(0 0 1)-oriented yttrium phosphide surface (space group Fm-3m, cubic), slab thickness = 5.6 Å by DFT-PBEsol -> electron work function 3.8 eV
(0 1 0)-oriented NiCoGeSi surface (space group Pmc2_1, orthorhombic), slab thickness = 5.8 Å by DFT-PBE -> electron work function 4.2 eV
Sn2TiZrS4Se4, 2D sheet by DFT (r2SCAN) (remark: doubtful) -> electron work function 6.1 eV
(0 1 0)-oriented MoHfAs4 surface (space group Cm, monoclinic), slab thickness = 6.7 Å by DFT-PBEsol -> electron work function 4.5 eV